First-principles data

[HSE06] (1 0 1)-oriented Ba₂Zn₃As₂O₂ surface (I4/mmm, tetragonal), ZnO termination above As, from the bulk band edges: conduction band minimum below the vacuum level = 3.48 eV
[HSE06] okayamalite (Ca₂SiB₂O₇), (1 0 0) surface, O termination above Ca, from the bulk band edges: conduction band minimum below the vacuum level = -0.59 eV
[r²SCAN+U] (1 0 0)-oriented Ca₃MnFe₂O₈ surface (P2₁, monoclinic), half a layer of O termination above O, from the bulk band edges: conduction band minimum below the vacuum level = 4.08 eV
[HSE06] (101̄0)-oriented LaCoSeO₆ surface (P312, trigonal), LaO₂ termination above Se, from the bulk band edges: conduction band minimum below the vacuum level = 0.91 eV